Simulation summary

We ran r²SCAN+rVV10 on InGaSb2N4 (P3m1, #156) (remark: doubtful: it includes the strain energy of another functional's geometry) and found that its ΔEf is 0.22 eV atom⁻¹. When TiSiO4 (Cmmm, #65) is calculated with RPBE (remark: doubtful: it includes the strain energy of another functional's geometry), the ΔEf is -2.48 eV atom⁻¹. When the calcium nickel lead silicide CaNi4PbSi2 (P-6m2, #187) is calculated with SevenNet-0 (machine-learned potential), the ΔEf is -0.37 eV atom⁻¹. When the lithium chloride LiCl (P63/mmc, #194) is calculated with PET-OMAD-S+D3(BJ) (machine-learned potential), the ΔEf is -1.87 eV atom⁻¹. Measurements on LiCl (Fm-3m) find a formation enthalpy of -408.7 kJ/mol, or -2.1179 eV/atom (298.15 K).